H-covered Ge(110), neutral Se atom on Ge's site, 1.36 nm² cell; r2SCAN+rVV10; average selenium–host bond length (selenium in the third atomic layer): 2.62 Å; d̄_Se-host, fourth atomic layer: 2.62 Å; mean distance from selenium in the sixth atomic layer to its bonded host neighbours: 2.62 Å